formula & system & method & remark & r(In_attacked–O_leaving) [angstrom] & distance between the attacked In and the O of the molecule [angstrom] & d(O_molecule–H_transferred) [angstrom] & leaving O–transferred H separation [angstrom] \\
\hline
InGaZnO4 in the amorphous state & reaction In-O + H2O → In-OH + H-O of one molecule with one In-O bond, at one 2.09 Å bond picked as typical, with the attacked In bonded to 5 O, and the leaving O to 1 Ga, 1 Zn and 1 In at angles of 102° and 137° to the bond, with the molecule beside it, before it reacts & r2SCAN+rVV10 & a learned potential made the glass; other bonds change too & 2.15 & 4.00 & 1.03 & 1.51 \\